Computed values

the gas-phase dissociation HfCl3(OEt) → HfCl2(OEt) + Cl
functional: PBE0-D3(BJ)//ωB97X-D3(BJ)
remark: not checked against measurements
bond dissociation energy at 0 K: 5.24 eV

aqueous cleavage of the Si-C bond of Si(OH)3-CH2Cl (a cluster model of a low-k film, as made or after a plasma) by HF, 1 M etchant, 3 more waters treated explicitly, associative channel
functional: PBE0-D3(BJ)/SMD//B3LYP-D4
remark: this method missed its lab check; the change with temperature is unreliable
log10 of the Eyring rate per bond in s⁻¹ (80 °C, 1 mol/L of etchant): -9.9

SiF2/NiSi(111) with mixed Ni/Si termination
functional: rev-vdW-DF2
remark: some starts fell apart, so it may be short-lived
zero-point energy change on adsorption: 0.06 eV
net Bader charge on the adsorbate: -0.11 e
work function change on adsorption (one adsorbate per 1.16 nm²): 0.34 eV
highest harmonic wavenumber of the adsorbate: 853 cm-1

Ti-doped m-Hf0.5Zr0.5O2 (P21/c), 6.25 cat% Ti, coherent with the (111) plane of the polar phase at +3% biaxial strain, in its own most stable orientation, one SQS supercell (Hf15Zr15Ti2O64)
functional: r2SCAN+rVV10
volume per cation site: 33.67 Å³
mean in-plane stress (positive if tensile): 0.8 GPa

fluorinated wurtzite ZnO(10-10), with 11.9 F per nm², reaction Zn(CO)* + CO(g) → Zn(CO)2* at a top Zn atom (originally bonded to 4 F and 1 O), 1.34 nm² cell
functional: ωB97M-V//r2SCAN+rVV10
remark: not checked against measurements; a state may be metastable; the surface is metastable, as it has a lower form
reaction energy of the ligand's uptake: -0.53 eV

a-Si3N4 with 4.3 NH2/nm² and 4.3 NH/nm², reaction N-H* + Mo(NtBu)2(NMe2)2 → N-Mo(NtBu)2(NMe2)* + HNMe2 (Mo(NtBu)2(NMe2)2 = bis(tert-butylimido)bis(dimethylamido)molybdenum) at a full inhibitor layer of acetylacetone (enol) (bound by Hacac + NH2* → C5H7O2* + NH3; 3.4 per nm²), less one molecule per cell,, slab cell with a surface area of 1.16 nm²
functional: optB88-vdW//r2SCAN+rVV10
remark: not checked against measurements; its edge-sharing tetrahedra may be unusually reactive; one patch of a glass that a learned potential made; the slab has a lower form
reaction energy (from the separated reactants to the adsorbed products): 1.63 eV
reaction energy (from the separated reactants to the separated products): 1.18 eV

gas-phase dissociation NEtMe⁻ → NEt + CH3⁻, parent molecule: ethylmethylaminyl radical
functional: ωB97M-V//ωB97X-D3(BJ)
remark: not checked against measurements
dissociation energy at 0 K: 3.66 eV

gas-phase ion-pair formation e⁻ + SiCl2(NEtMe) → SiCl2⁻ + NEtMe⁺ (rearranged) + e⁻
functional: PBE0-D3(BJ)//ωB97X-D3(BJ)
remark: not checked against measurements
thermochemical threshold energy at 0 K: 6.28 eV

gas-phase reaction ZnEtCl → ZnHCl + C2H4
functional: PBE0-D3(BJ)
remark: not checked against measurements
reaction enthalpy at 298 K: 120.8 kJ/mol
reaction entropy at 298 K and 1 bar: 133 J/(mol K)

oxygen vacancy near the interface of silicon (001) with HfSiO4, 0.4 Å into the amorphous HfSiO4 from interface 1, the upper (001) face of Si against HfSiO4, total charge +1, reaction: H in the O vacancy → the vacancy + H on a nearby anion
functional: HISS + transition-state theory with a kT/h prefactor
remark: one path at one site in one model; the products have a lower arrangement; not checked against measurements
log10 of the zero-point-corrected reverse rate per second (at 125 °C): 8.9
log10 of the zero-point-corrected reverse rate per second (at 400 °C): 10.7

decomposition of surface-bound CH3CHNCH3 to surface-bound CH3CNCH3 and hydrogen adatom on Ru(10-11)
functional: harmonic transition-state theory on optB88-vdW//rev-vdW-DF2
remark: the same calculation in rev-vdW-DF2 missed its lab check on barriers
log10 of the forward rate constant in s⁻¹ (200 °C): 13.0
log10 of the forward rate constant in s⁻¹ (300 °C): 13.1
log10 of the forward rate constant in s⁻¹ (400 °C): 13.1
log10 of the backward rate constant in s⁻¹ (300 °C, per site at unit coverages): 6.4
log10 of the reaction probability per collision from the gas (300 °C): 0.0

amorphous InGaZnO4 with a low mass density of 4.75 g cm⁻³, 96 O atoms, undefected host, quenched structure no. 7
functional: DFT-r2SCAN
remark: such values missed their lab check; a learned potential made the glass
mean size of the quadrupole coupling C_Q of ¹⁷O (over all): 4.19 MHz
mean size of the quadrupole coupling C_Q of ¹⁷O (over the 66 bonded to 3 metals): 4.78 MHz
mean size of the quadrupole coupling C_Q of ¹⁷O (over the 30 bonded to 4 metals): 2.91 MHz

amorphous indium gallium zinc oxide with an atomic ratio of In:Ga:Zn = 10:1:1, In atom (bonded to 5 O at 2.12 to 2.19 Å), undefected host, quenched structure no. 3
functional: r2SCAN with semicore states
remark: such values missed their lab check, which had only other elements; a learned potential made the glass
quadrupole coupling C_Q of ¹¹⁵In: 186 MHz

gas-phase ion-pair formation e⁻ + TaCl5(NHMe2) → TaCl4(NHMe2)⁺ + Cl⁻ + e⁻
functional: PBE0-D3(BJ)//ωB97X-D3(BJ)
remark: not checked against measurements
thermochemical threshold energy at 0 K: 6.69 eV

reaction SnH3(CF3)(g) + e⁻ → SnH2(CF3)(g) + H⁻(g)
functional: PBE0-D3(BJ)//ωB97X-D3(BJ)
remark: not checked against measurements
thermochemical threshold energy at 0 K: 2.52 eV

a 5-layer stack of MoS2 in AbA BcB AbA BaB AbA stacking, sites lettered from the bottom, anions in capitals
functional: rev-vdW-DF2
remark: not checked against measurements
spacing between the facing atomic planes of layers 1 and 2 (from the bottom): 3.017 Å
spacing between the facing atomic planes of layers 2 and 3 (from the bottom): 3.017 Å
spacing between the facing atomic planes of layers 3 and 4 (from the bottom): 3.041 Å
spacing between the facing atomic planes of layers 4 and 5 (from the bottom): 3.042 Å

YPd2Si2 [I4/mmm]
functional: r2SCAN + spin-orbit coupling + Boltzmann transport
remark: the same calculation in r2SCAN missed its lab check
phonon-limited resistivity at 673 K (along a): 50.6 μΩ cm
phonon-limited resistivity at 673 K (along c): 21.7 μΩ cm
phonon-limited resistivity at 673 K (averaged over directions): 35.1 μΩ cm

an extra Y atom in amorphous Ta4N5, relaxed from the largest voids, mean over sites
functional: RPBE on r2SCAN geometries
remark: not checked against measurements; a learned potential made the glass; the glass settled further at some sites
solution energy (against bulk Y): -1.54 eV

an isolated pair of neutral Ni and Xe atoms, lowest electronic state found, relative to the separate atoms
functional: scalar-relativistic CCSD(T)
remark: not checked against measurements
interaction energy (1.4 Å apart): 25.22 eV
interaction energy (1.5 Å apart): 16.04 eV
interaction energy (1.6 Å apart): 10.09 eV
interaction energy (1.8 Å apart): 3.839 eV
interaction energy (2 Å apart): 1.489 eV
interaction energy (2.2 Å apart): 0.859 eV

a shorted capacitor of wurtzite AlN (0001) between CoSi2(110) electrodes, 8 cation planes thick, fluorite-type CoSi2 strained to fit the film, abrupt single-domain model, at the interface that the polarization points toward
functional: r2SCAN+rVV10
remark: not checked against measurements
areal density of contacts from the film's Al to the electrode's Si: 7.2 per nm²
shortest length of contacts from the film's Al to the electrode's Si: 2.50 Å
mean length of contacts from the film's Al to the electrode's Si: 2.55 Å
areal density of contacts from the film's Al to the electrode's Co: 7.2 per nm²
shortest length of contacts from the film's Al to the electrode's Co: 2.57 Å
mean length of contacts from the film's Al to the electrode's Co: 2.70 Å

gas-phase ion-pair formation e⁻ + FeMe → Fe⁺ + CH3⁻ + e⁻
functional: B2GP-PLYP-D3(BJ)//ωB97X-D3(BJ)
remark: not checked against measurements; spin-contaminated; a ground state's spin is unsure
thermochemical threshold energy at 0 K: 9.30 eV

amorphous indium gallium zinc oxide with an atomic ratio of In:Ga:Zn = 5:1:3, O atom (bonded to 2 In, 1 Ga and 1 Zn; 3.22 Å from the defect) at interstitial H (charge -1; as H on metal; nearest metals Zn at 1.7 Å, In at 2.0 Å, In at 3.0 Å, Zn at 3.1 Å and In at 3.5 Å)
functional: DFT-r2SCAN
remark: such values missed their lab check; a learned potential made the glass; usually not the lowest form at this charge
quadrupole coupling C_Q of ¹⁷O: 2.03 MHz
field-gradient asymmetry η: 0.66

a-HfO2 slab with 6.7 surface OH per nm², reaction [C6H6N]* + MoO2Cl2 → Cl* + [C6H6N]MoO2Cl at a full inhibitor layer of aniline (bound by aniline + OH* → C6H6N* + H2O; 4.2 per nm²), slab cell with a surface area of 1.19 nm²
functional: r2SCAN+rVV10
remark: not checked against measurements; one patch of a glass that a learned potential made
reaction energy (from the separated reactants to the separated products): -0.16 eV

amorphous indium gallium zinc oxide with an atomic ratio of In:Ga:Zn = 1:2:1, O atom (bonded to 2 Ga and 1 Zn; 2.55 Å from the defect) at interstitial H (charge -1; as a hydroxyl; nearest metals Zn at 2.5 Å, Zn at 2.5 Å, Zn at 2.5 Å, Ga at 3.2 Å and Ga at 3.2 Å)
functional: LAK on r2SCAN geometries
remark: such values missed their lab check; a learned potential made the glass; metals trap two of the electrons, and in HSE06 such forms are almost never as stable as charge +1; includes a lasting rearrangement of the glass
quadrupole coupling C_Q of ¹⁷O: 4.59 MHz